Computed values

When PbSn4S5(100) (I4) (film 13.7 angstroms in thickness) is calculated with HISS (remark: doubtful: the cells may differ in a second way, such as a distortion that only some of them made, so their differences needn't come from the stated change), the computed Eg is 1.36 eV.
When B3N2P(100) (I-4m2) (film 8.3 angstroms in thickness) is calculated with r2SCAN, the E_vac − E_CBM is 4.28 eV.